First-principles data

intermetallic MoPd12 (Im-3, cubic), (001)-oriented surface, t_film = 11.0 Å; r²SCAN+SOC; work function φ: 4.91 eV
intermetallic NbW4Mo2 (Fmm2, orthorhombic), (100)-oriented surface, t_film = 7.9 Å; PBEsol; work function φ: 4.20 eV
intermetallic SrPtZn (P4/nmm, tetragonal), (100)-oriented surface, t_film = 8.7 Å; r2SCAN; work function φ: 3.16 eV
TiCoP (titanium cobalt phosphide) (Pnma, orthorhombic), (010)-oriented surface, t_film = 7.0 Å; MS1; work function φ: 4.31 eV
Y3Ag3Si2Ge (P-62m, hexagonal), (10-10)-oriented surface, t_film = 18.1 Å; r2SCAN; work function φ: 2.78 eV
intermetallic Sr2Ag3In6 (P-62m, hexagonal), (10-10)-oriented surface, t_film = 14.6 Å; AM05; work function φ: 2.90 eV
intermetallic Au2Cu (I4/mmm, tetragonal), (001)-oriented surface, t_film = 5.7 Å; PBEsol; work function φ: 5.10 eV
intermetallic FePt4Ni4 (I4/mmm, tetragonal), (100)-oriented surface, t_film = 7.8 Å; PBEsol; work function φ: 4.95 eV
Pd6BBi2 (Fm-3m), (111) surface, 14.5 Å film; vdW-DF; work function φ: 4.42 eV
intermetallic AgCu5 (P4/mmm, tetragonal), (110)-oriented surface, t_film = 7.5 Å; HSE06; work function φ: 4.29 eV
intermetallic Hf2VPt (P4/mmm, tetragonal), (110)-oriented surface, t_film = 9.2 Å; optB86b-vdW (remark: doubtful); work function φ: 4.26 eV
CaPtGe (calcium platinum germanide) (Imm2, orthorhombic), (100)-oriented surface, t_film = 4.3 Å; r²SCAN+rVV10 (remark: doubtful); work function φ: 3.19 eV
lanthanum diarsenide (P21/c, monoclinic), (010)-oriented surface, t_film = 10.2 Å; r2SCAN (remark: doubtful); work function φ: 3.34 eV
AgCrTe2 (R-3m), (11-20) surface, 3.9 Å film; PBEsol; work function φ: 4.93 eV
ScAuAg (P4/nmm), (100) surface, 5.3 Å film; optB88-vdW; work function φ: 4.09 eV
intermetallic CrRu2 (C2/m, monoclinic), (100)-oriented surface, t_film = 4.6 Å; r2SCAN; work function φ: 4.32 eV